DFT results

r2SCAN predicts that C2SiTi (space group R3m, rhombohedral) (under biaxial strain of +2% in the (0001) plane, other dimensions fixed) has an E_strained − E_unstrained of 13.14 meV per atom and an average of the two in-plane principal stresses (tension taken as positive) of 8.614 GPa.

rev-vdW-DF2 gives trigonal Se (biaxially strained by -3% in the (0001) plane) an E_strained − E_unstrained of 6.128 meV per atom and an average of the two in-plane principal stresses (tension taken as positive) of -1.003 GPa.

BLYP predicts that SrZnC2O6 (space group R-3) (+1.5% biaxial strain in the (10-10) plane) has an E_strained − E_unstrained of 1.742 meV per atom and an average of the two in-plane principal stresses (tension taken as positive) of 1.556 GPa.

r2SCAN gives AuLaO2S (space group P2_1, monoclinic) (biaxially strained by -1.2% in the (001) plane) an E_strained − E_unstrained of 1.706 meV per atom and an average of the two in-plane principal stresses (tension taken as positive) of -1.131 GPa.

BLYP predicts that ordered Mg0.5Cd0.25Zn0.25O (space group P-4m2, tetragonal) (uniaxial [001] strain of +1%, laterally clamped) has an E_strained − E_unstrained of 0.396 meV per atom and a uniaxial stress (tension positive) of 1.304 GPa.

r2SCAN predicts that Al6N5P (space group P31m, trigonal) (biaxially strained by -1.2% in the (0001) plane) has an E_strained − E_unstrained of 4.574 meV per atom and an average of the two in-plane principal stresses (tension taken as positive) of -5.156 GPa.

SevenNet-0 (machine-learned potential) predicts that LaBiAl2O6 (space group Imm2) (+3% uniaxial strain along [100], other dimensions held) has an E_strained − E_unstrained of 8.405 meV per atom and a uniaxial stress (tension positive) of 7.804 GPa.

r2SCAN gives CuFSrTe (space group P4/nmm, tetragonal) (uniaxial strain ε = -1.2% along [100]) an E_strained − E_unstrained of 0.834 meV per atom and a uniaxial stress (tension positive) of -1.079 GPa.

LDA gives Li3N (space group Pm-3m) (+3% uniaxial strain along [001]) an E_strained − E_unstrained of 4.463 meV per atom and a uniaxial stress (tension positive) of 3.202 GPa.

r2SCAN+D3(BJ) gives Al5As3InP3 (space group P3m1, trigonal) (biaxially strained by -1% in the (0001) plane) an E_strained − E_unstrained of 2.584 meV per atom and an average of the two in-plane principal stresses (tension taken as positive) of -1.839 GPa.

r2SCAN gives monoclinic O2Zr (space group P2_1/c, monoclinic) (uniaxial [010] strain of -3.6%, laterally clamped) an E_strained − E_unstrained of 17.92 meV per atom and a uniaxial stress (tension positive) of -11.99 GPa.

SG4 predicts that CGeSi10 (space group P3m1, trigonal) (biaxially strained by +1.5% in the (11-20) plane) has an E_strained − E_unstrained of 5.297 meV per atom and an average of the two in-plane principal stresses (tension taken as positive) of 3.024 GPa.